r2SCAN meta-GGA run on elemental ruthenium (Ru) (#194), ordered Mg-for-Ru substitution (1 per 16 Ru sites), charge-neutral Ru15Mg cell with P-6m2 symmetry, under [0001] uniaxial tensile stress, remaining stresses zero (remark: run without spin, though a magnetic state lies lower at the highest stress) finished: transverse strain perpendicular to the loading direction and to [2-1-10] at 15% tensile strain = -2.8 %, transverse strain perpendicular to the loading direction and to [2-1-10] at 17.5% tensile strain = -3.2 %, transverse strain perpendicular to the loading direction and to [2-1-10] at 20% tensile strain = -3.6 %